* Ru₂GdKO₆ in #123: PBEsol (remark: doubtful) maximum spin magnetic moment on a single atom 6.764 Bohr magnetons
* Hg₃AsI₃ in #6: PET-OMAD-S (machine-learned potential) heat of formation -0.29 eV/atom
* Co₃Mn₂Si in #164: WC magnetic moment per atom 1.50 μ_B/atom
* Mg2CdPbSeTe3 in Pm: AM05 hole effective mass (harmonic mean over directions) 0.704 m_e
* Ti₂Al₂O₇ in #227: BLYP computed band gap 0.62 eV
* LiMnAu2 in Fm-3m: TM atomic volume 15.1 Å³/atom
* WLi₂F₆ in #162, P3̄1m ordering, 33% unlike pairs: PBEsol energy measured from that of the P3̄1m ordering with an unlike-pair fraction of 67% 472.8 meV per atom
* GaInAg₄B₂S₈ in #5: HSE06 atomic volume 19.5 Å³/atom
* AlGaFe in #107, at 8 GPa: OFR2 atomic volume 11.9 Å³/atom
* Ni₃Co in #59: EAM (force field) VRH shear modulus G 72.15 GPa, Young's modulus E in the Hill approximation 189.0 GPa, Poisson's ratio (Voigt–Reuss–Hill average) 0.310, vL (polycrystal) 5.438 km/s, polycrystalline shear wave velocity 2.854 km/s, Debye temperature ΘD from the average sound velocity 427.1 K
* CoAg8 in I4/mmm: PET-OMat-S (machine-learned potential) (remark: without LO-TO splitting) ω_max(Γ) 154 cm-1
* NiRb₂F₅ in #123, FM: r2SCAN heat of formation -2.60 eV/atom
* SnCdMg₄S₆ in #10: r2SCAN hole effective mass (harmonic mean over directions) 0.596 m_e
* Ti2W3Ni in C2, at 8 GPa: HSE12s computed band gap 0.00 eV
* Fe₆CN₂ in #162, at 20 GPa: PBEsol (remark: doubtful) magnetic moment per atom 0.67 μ_B/atom
* Co₄MoHf₅ in #123, sheared by +1.5% between the [100] and [001] axes: r²SCAN+rVV10 magnetic moment per atom 0.33 μ_B/atom
* Ba2Zr2S5 in P4/mmm: r2SCAN heat of formation -2.02 eV/atom
* C20H10N2 in P-1, at 4.5 GPa: PBEsol+D3 effective mass of electrons 2.17 m_e
* SnZnAs₂ in #43: r²SCAN0 computed band gap 1.60 eV; vs experiment: SnZnAs2 (high-temperature): band gap = 0.7 eV (298 K, approximate)
* Hg₂Mg₂SSe₃ in #156: ωB97X computed band gap 5.27 eV
* PtMn₂ in #164, at 20 GPa: r2SCAN density of states N(E) averaged over approximately EF ± 0.2 eV 0.680 states/eV per atom, near-EF spin polarization -61.08 %, maximum spin magnetic moment on a single atom 3.725 Bohr magnetons
* AlTaTi₂ in #123: PBEsol lowest zone-centre optic mode frequency (negative when imaginary) 178.5 cm-1
* Y7Ni2TeSe in Imm2, +1% uniaxial strain along [001]: MACE-MPA-0 (machine-learned potential) strain energy per atom 0.486 meV per atom, uniaxial stress σ (positive in tension) 0.605 GPa
* Y2Hf3NbRh6 in I4mm: AM05 density of states N(E) averaged over approximately EF ± 0.4 eV 0.823 states/eV per atom